r2SCAN+rVV10 predicts that the (111) surface of W5Mo (space group Cmmm) has a work function of 4.53 eV.
r²SCAN predicts that Hf6O(11-22) (space group #163) has a work function of 3.88 eV.
When Cu3Ge (ε1, orthorhombic, Pmmn) is measured, the work function is 4.47 eV (film, epitaxial on c-plane sapphire, average, calibrated against HOPG, KPFM). r²SCAN gives the (103) surface of Cu3Ge (space group I4/mmm) a work function of 4.67 eV.
r²SCAN predicts that the (10-12) surface of Mg2Ir3Sb (space group P-3m1) has a work function of 4.47 eV.